DFT (r2SCAN) run on In-doped Σ11 (113)[1-10] symmetric tilt grain boundary in bcc Mo, Γ = 1/0.99 atoms/nm² (remark: not checked against measurements) finished: FS segregation energy with the solute staying at the site exposed by cleavage, substitutional site in bulk Mo as zero (negative = bound) = -2.41 eV
binary-encounter-Bethe (BEB) theory on G0W0 levels//ωB97X-D3(BJ) run on gaseous RuMe3, name: trimethylruthenium (remark: not checked against measurements) finished: maximum total electron ionization cross section σ_max = 18.0 Å², electron energy at the ionization cross section maximum = 68 eV
transition-state theory on rev-vdW-DF2//r2SCAN+rVV10 run on otherwise adsorbate-free Si(001)(2×1) whose topmost atomic layer is Ge, reaction C3H7* → H* + C3H6(g) (β-hydride elimination; the group's β H atom goes to a surface Ge atom that is two bonds from its site) at the two atoms of one dimer (Ge-C3H7 and Ge-H), calculated in a cell of 2.36 square nanometers (remark: not checked against measurements; a spin crossing wasn't calculated; a state with two lone dangling bonds may have a lower, spin-polarized form; the products lie above the transition state) finished: log₁₀ k at 400 °C (barrier crossing, k in s⁻¹) = 2.6, log₁₀ k at 600 °C (barrier crossing, k in s⁻¹) = 5.0, log₁₀ k at 800 °C (barrier crossing, k in s⁻¹) = 6.5, log₁₀ k at 1000 °C (barrier crossing, k in s⁻¹) = 7.5
HSE06 on r2SCAN geometries run on indium gallium oxide (amorphous, 3 In per 1 Ga), nearest metal to an H on metal at interstitial H (charge -1) (remark: such values missed their lab check; a learned potential made the glass; some sites include a lasting rearrangement of the glass; most sites probably have a lower form) finished: mean absolute ⁷¹Ga quadrupolar coupling constant C_Q over 8 sites where that atom is Ga = 20.5 MHz, absolute ⁷¹Ga C_Q (lowest of 8 sites where that metal is Ga) = 10.6 MHz, highest gallium-71 quadrupolar coupling magnitude C_Q across 8 sites where the atom is gallium = 30.9 MHz, standard deviation (1σ) of the magnitude of the ⁷¹Ga quadrupolar coupling constant C_Q over 8 sites where that atom is Ga = 6.6 MHz, mean absolute quadrupolar coupling constant C_Q (e²qQ/h) of ⁷¹Ga over the 4 sites with 3 O and 1 H neighbours = 23.4 MHz, mean absolute quadrupolar coupling constant C_Q (e²qQ/h) of ⁷¹Ga over the 4 sites with 4 O and 1 H neighbours = 17.6 MHz
harmonic transition-state theory on r2SCAN+rVV10//rev-vdW-DF2 run on the reaction Ru(dmpd)2* → Ru(CH3C(CH)CHC(CH2)CH3)(dmpd)* + H* on Ru(0001) precovered with 5.0 O per nm², 1.59 nm² cell, dmpd: 2,4-dimethylpentadienyl (remark: the same calculation in rev-vdW-DF2 missed its lab check on clean surfaces' barriers; any barrier to entering the layer is left out; may be too fast, as any rise to the separated fragments isn't counted) finished: log10 of the reactive sticking coefficient at 300 °C, neglecting site blocking by the layer = 0.0
PBEsol on r2SCAN geometries run on additional nickel atom in the amorphous SnO2 matrix, defect charge +3, ensemble average over cells (remark: not checked against measurements; a learned potential made the glass; a saddle is unconfirmed; a lower path may be missing) finished: migration energy barrier to a distance of 10 Å, referenced to the lowest site = 3.11 eV
DFT (r2SCAN) run on Ga segregated to the coincidence interface between Mo(001) and TiN(001), solute coverage 1 atom per 0.79 nm², 8:9 coincidence cell, 45° rotation, TiN strained -0.7% and -0.7% (remark: not checked against measurements; an idealized interface, with no sites tried inside the TiN) finished: energy change on moving the solute from a substitutional site in bulk Mo to the most stable segregation site = -1.64 eV
hybrid DFT (HSE06) run on cubic diamond (C), Tc_{C}, charge +1, spin 1, about Td symmetry, nucleus: C with 4 C at 1.54 Å, 3.57 Å from the atom with the most spin, mean of 6 alike finished: ¹³C isotropic hyperfine parameter a_iso = 0.13 MHz, ¹³C anisotropic hyperfine parameter b (A∥ = a + 2b) = 0.45 MHz, site spin magnetisation (Voronoi-cell integration) = 0.000 electrons
PBEsol on r2SCAN geometries run on ZrB2 in P6/mmm, No. 191, Mn_{B} (remark: not checked against measurements; may not be converged with the cell's size) finished: solution energy of Mn relative to bulk Mn and bulk B = 4.94 eV
DD-PBE0 on HSE06 geometries run on HfZrO4 in Pc, Al on Hf's site next to N on O's site, polar orthorhombic phase, Hf and Zr in alternate (001) planes, charge -1, spin 1/2, on the O site with 2 Hf and 1 Zr at a mean 2.11 Å, about C1 symmetry, nucleus: Hf with 6 O at 2.02 to 2.32 Å and 1 N at 2.23 Å, 2.23 Å from the atom with the most spin (remark: this charge is never the stable one; the isotropic part lacks core polarization) finished: isotropic hyperfine coupling constant of ¹⁷⁷Hf = -19.6 MHz, ¹⁷⁷Hf dipolar HFC A_dip (A∥ = A_iso + 2A_dip) = -0.68 MHz
DD-RSH-CAM run on luzonite Ga3AlAs4 in P-43m, Si on Ga's site, an ordered alloy (remark: a less sure level; may be too deep; this method missed its lab check) finished: ε(+/0) − Ev = 1.86 eV, Ec − ε(+/0) = 0.03 eV
ωB97X-D3(BJ) run on gas-phase ligand exchange between HfH2Cl2 and BH3 to form HfH3Cl and BH2Cl finished: r(Hf–Cl) of the reacting bond in the first reactant = 2.32 Å, Mayer bond order of the reacting Hf-Cl bond in the first reactant = 1.15, Hirshfeld charge of Hf in the first reactant = 0.69 e, separation between the B and H atoms of the second reactant's reacting bond = 1.20 Å, B–H Mayer bond order in the second reactant (reacting bond) = 0.98, q(B) (Hirshfeld, second reactant) = 0.18 e
DFT (r2SCAN) run on gallium zinc oxide (amorphous, 1 Ga per 2 Zn), O atom (bonded to 4 Zn; 2.95 Å from the defect) at interstitial H (charge -1; as H on metal; nearest metals Zn at 1.7 Å, Zn at 1.8 Å, Zn at 1.9 Å, Zn at 2.6 Å and Zn at 3.3 Å) (remark: such values missed their lab check; a learned potential made the glass; usually not the lowest form at this charge) finished: oxygen-17 quadrupolar coupling C_Q = 2.05 MHz, ηQ = 0.34
r2SCAN+rVV10 run on GeO2 with an amorphous structure, one triplet O2 molecule, at one cell's bottleneck, in a ring of 8 Ge and 8 O atoms, centred 1.44 Å from the nearest atom of the undisturbed glass, closest contact O to O 2.57 Å, at the transition state (remark: a learned potential made the glass; bonds of the glass change; the search can miss sites where the gas takes an electron or reacts; the barrier is only a lower bound for its path) finished: net Bader charge on the molecule = -0.04 e, fraction of the gas-phase spin moment remaining localized on the molecule = 0.98, bond length of the molecule = 1.224 Å, maximum host-atom displacement = 1.32 Å, strain energy of the glass network = 0.91 eV
HISS run on c-In2O3, Au_{In}, In site in a shell of 6 O, mean radius 2.19 Å, charge states +1 and 0 with net moments of 1 μB and 0 μB respectively, the +1 state being metastable (remark: one charge is never the lowest (negative U); this method missed its lab check) finished: ε(+/0) − Ev = 1.32 eV, Ec − ε(+/0) = 2.23 eV
r2SCAN + one-dimensional multiphonon theory with HSE06 coupling run on α-Al2O3 in R-3c, No. 167, Pt_{Al}, total magnetic moment 0 μB for q = +1 and 1 μB for q = 0 (remark: the carrier changes its orbital on the way; such values missed their lab check badly, and real capture can be far faster) finished: hole capture cross section by direct multiphonon emission at room temperature for the defect in charge state 0 = 1.3e-21 cm²
DFT (r2SCAN) run on amorphous In-Ga-Zn oxide (In:Ga:Zn = 1:4:1), O atom (neighbours Ga at 1.82 Å (which has 4 O), Ga at 1.88 Å (5 O), Zn at 2.06 Å (5 O)), defect-free, quenched sample 8 (remark: not checked against measurements; a learned potential made the glass) finished: initial-state chemical shift of the O 1s binding energy from its mean in the defect-free film = -0.30 eV
PBE0-D3(BJ)/SMD//B3LYP-D4 with 12 explicit outer waters run on association of [WO3(OH)]⁻ with C6H6O3 in aqueous solution, yielding [WO2(C6H5O3)(OH)2]⁻, ligand, in any protonation state: maltolate (remark: not checked against measurements, and ωB97M-V/SMD's mean absolute error on binding constants is 2.5 log units) finished: logarithm of the equilibrium constant (log_10 K) at 25 °C = 3.2
RPBE on r2SCAN geometries run on AlIr in Pm-3m, No. 221, vanadium diffusion by exchange with a vacancy, substituting for Ir, as a complex with a vacant Ir site (remark: the same calculation in r2SCAN missed its lab check; an upper bound) finished: activation energy of diffusion at a fixed vacancy concentration = 4.46 eV
r2SCAN+rVV10 run on GaAs(110), clean surface, band of the antisymmetric C-H stretch of CH3 bonded to N (the lower in wavenumber of 2 such; 2 modes per cell) at the reacting site after the step SiMe3(NMe2) → SiMe3* + NMe2*, cell covering 1.4 square nanometres (remark: the product may have lower forms) finished: average bond length for the stretching mode = 1.102 Å, axial component of the bond's Cartesian interatomic force constant = 27.0 eV/Å²
hybrid DFT (HSE06) run on interstitial O in amorphous In-Ga-Zn oxide (In:Ga:Zn = 10:1:1) (remark: a learned potential made the glass; not checked against measurements; it may sooner change its charge at most sites; a lower hop is often missed) finished: standard deviation over sites of the lowest single-hop barrier (charge -2, the spare oxide ion moves on) = 0.32 eV, standard deviation over sites of the lowest single-hop barrier (charge 0, the O-O bond passes to another pair of O) = 0.34 eV
transition-state theory with Eckart tunneling on r2SCAN-D4//ωB97X-D3(BJ) run on the gas-phase protolysis MoO2F2 + CH3CH(CH3)OH → MoO2(CH3CH(CH3)O)F + HF (remark: the same calculation in ωB97M-V missed its lab check on rates) finished: log10 k_HPL at 100 °C (k in cm³/molecule/s) = -14.5, log10 k_HPL at 200 °C (k in cm³/molecule/s) = -14.7, log10 k_HPL at 300 °C (k in cm³/molecule/s) = -14.9, log10 k_HPL at 400 °C (k in cm³/molecule/s) = -14.9
DD-RSH-CAM run on Al4Sb3As in P-43m, interstitial C, an ordered alloy (remark: a lower state may be missing; a charge may not be stable; the guest may have taken a host atom's site; this method missed its lab check) finished: most positive thermodynamically stable charge state = 2 e
binary-encounter-Bethe (BEB) theory on G0W0 levels//ωB97X-D3(BJ) run on gaseous V(OH)4, name: tetrahydroxovanadium (remark: not checked against measurements) finished: rate coefficient for ionization by electron impact (Maxwell–Boltzmann distribution, k_BT_e = 2 eV) = 1.7e-16 m³/s, rate coefficient for ionization by electron impact (Maxwell–Boltzmann distribution, k_BT_e = 3 eV) = 1.7e-15 m³/s, rate coefficient for ionization by electron impact (Maxwell–Boltzmann distribution, k_BT_e = 5 eV) = 1.2e-14 m³/s, rate coefficient for ionization by electron impact (Maxwell–Boltzmann distribution, k_BT_e = 10 eV) = 7.1e-14 m³/s